Calculated properties

α-alumina (R-3c), complex formed by a Mg-on-Al substitution and the Al vacancy, charge -1, spin 1/2, about C1 symmetry, nucleus: Al with 6 O at 1.82 to 1.99 Å, 1.92 Å from the atom with the most spin by r2SCAN on HSE06 geometries (remark: the ground state is unsure; the isotropic part lacks core polarization) -> a_iso(²⁷Al) -20.6 MHz, axial hyperfine coupling constant b of ²⁷Al with A∥ = a + 2b 0.90 MHz
antipolar orthorhombic (Pbca) ZrO2 with Ti on 9.38% of the cation sites, stress-free, one quasi-random Zr29Ti3O64 cell by DFT (PBEsol) (remark: not checked against measurements) -> ΔE vs. Pca2_1 -5.1 meV per formula unit
Rh2Y (Fd-3m), r2SCAN structure by DFT (PBEsol) -> ρ₀ × λ, isotropic constant electron mean free path 16.6 ×10⁻¹⁶ Ω m²
cyclo[C(CH2CH3)(SiH)CHCHCHCH]* → cyclo[C(CH2CH3)(Si)CHCHCHCH]* + H* on Si-terminated IrSi(011) (b < a < c) by r2SCAN+rVV10//rev-vdW-DF2 (remark: the same calculation in rev-vdW-DF2 missed its lab check) -> forward activation barrier from the adsorbed reactant 0.38 eV
α-boron suboxide by rev-vdW-DF2 (remark: not checked against measurements) -> ΔGf at T = 200 °C, p(O2) = 1 bar (harmonic, reference states: α-B, O2 gas) -0.653 eV per atom, ΔGf at T = 300 °C, p(O2) = 1 bar (harmonic, reference states: α-B, O2 gas) -0.638 eV per atom, ΔGf at T = 400 °C, p(O2) = 1 bar (harmonic, reference states: α-B, O2 gas) -0.623 eV per atom
amorphous In-Ga oxide (In:Ga = 3:1), O atom (bonded to 3 In and 1 Ga; 2.73 Å from the defect) at an O vacancy (charge +2; the missing O was bonded to 2 In and 2 Ga; nearest metals In at 2.2 Å, Ga at 2.4 Å, In at 2.5 Å, Ga at 2.6 Å and Ga at 3.4 Å) by LAK on r2SCAN geometries (remark: such values missed their lab check; a learned potential made the glass; includes a lasting rearrangement of the glass) -> ¹⁷O QCC (C_Q) 2.17 MHz
Al (aluminum) (Fm-3m), free-standing wire, 0.59 nm across and running along [111],, 12 atoms per repeat by r2SCAN meta-GGA (remark: this method missed its lab check on elements' work functions; partly reconstructed from the ideal cut; counted from a Fermi level inside its gap) -> work function Φ 4.17 eV
the gas-phase dissociation Si(CF3)F → SiF + CF3 by CCSD(T)//ωB97X-D3(BJ) (remark: not checked against measurements) -> energy required to break the bond at T = 0 K 3.03 eV
a single Cu adatom on W(110) with Ag in a quarter of its top layer by transition-state theory on r2SCAN+rVV10 (remark: not checked against measurements; the added element's arrangement is assumed; the prefactor is assumed, and may be tenfold off) -> exchange rate per path with a surface atom at 25 °C 7600 s⁻¹, exchange rate per path with a surface atom at 100 °C 380000 s⁻¹, exchange rate per path with a surface atom at 250 °C 3.3e+07 s⁻¹, exchange rate per path with a surface atom at 400 °C 3.9e+08 s⁻¹
Si–H oxidation in SiH2(GeH3)–H (SiGe model cluster) by HO2⁻(aq), 3 further explicit waters, etchant at 1 mol/L, multistep oxidation by PBE0-D3(BJ)/SMD//B3LYP-D4 (remark: this method missed its lab check) -> maximum Gibbs energy rise from the reactants or any minimum to a later transition state at 25 °C 68.8 kJ/mol, log10 of the Eyring rate constant per bond (s⁻¹) at 25 °C and 1 M etchant 0.7
B-tantalum pentoxide, As-on-Ta substitution by HSE06 hybrid DFT (remark: a charge may not be stable; the carriers may be the host's own; the host's gap is unsure) -> (2+/+) double donor level above the valence band 0.67 eV, (2+/+) double donor level below the conduction band 4.09 eV
densified a-SiO2, one He atom, at one cell's lowest site, centred 2.76 Å from the nearest atom of the undisturbed glass, closest contact He to O 2.78 Å, at rest by r2SCAN+rVV10 (remark: the glass is a bond-switching model) -> highest harmonic normal-mode frequency of the gas species with the glass network fixed 170 cm⁻¹, 2nd largest harmonic wavenumber of the guest species with the host immobilized 130 cm⁻¹, 3rd highest harmonic vibrational wavenumber of the guest in the rigid glass 100 cm⁻¹
Sc-doped rutile TiO2 with 2 Sc replacing Ti and 2 interstitial H per 8 formula units, lowest arrangement found, stress-free, space group P1, the ideal rutile cell's axes a ≤ b by DFT (PBEsol) (remark: the same calculation in PBEsol on the r2SCAN+rVV10 structure missed its lab check) -> ε∞ along a 5.84, electronic dielectric constant ε∞ along b 5.85, ε^∞_cc 6.60
Ru(0001), with a quarter layer of O in hcp hollows (2×2), Si atom (in Cl2Si; bonded to 2 Cl, and to O and Ru of the surface) of reacted SiCl4 (split into Cl2Si (on O and Ru) and 2 × Cl (on Ru)), coverage 0.99 per nm² by RPBE ΔSCF on r2SCAN+rVV10 geometries (remark: its lab check passed, but had no case like this; other products may be lower) -> Si 2p3/2 binding energy (referenced to the Fermi level, calibrated to one measured line) 100.77 eV
the gas-phase reaction SiH3(NSi2H6) → SiH3 + NSi2H6, NSi2H6: disilylamido by a collision-limit estimate on PBE0-D3(BJ) (remark: not checked against measurements) -> common logarithm of an upper bound on the high-pressure-limit rate constant in s⁻¹ at 200 °C -28.7, common logarithm of an upper bound on the high-pressure-limit rate constant in s⁻¹ at 300 °C -20.4, common logarithm of an upper bound on the high-pressure-limit rate constant in s⁻¹ at 400 °C -14.5
bare Mo(110), ordered monolayer of the phosphonic acid C10H6F17O3P (R-PO(OH)2 → RPO3* + H2, R = 1H,1H,2H,2H-perfluorodecyl) by r2SCAN+rVV10 on rev-vdW-DF2 geometries (remark: this kind of calculation missed its lab check) -> surface density that minimises the energy per adsorbed molecule (2.38, 2.86 and 3.58 compared) 3.58 molecules/nm²